Calculations on the neutral Sb$_{\mathrm{Sc}}$ defect in trigonal Sc$_{2}$GeSb$_{2}$Te$_{7}$ [P$\bar{3}$m1, No. 164] (36-atom host supercell) with MN12-SX yield a calculated widest gap near the Fermi level of 0.641 eV and a calculated gap between filled and empty levels of 0.641 eV.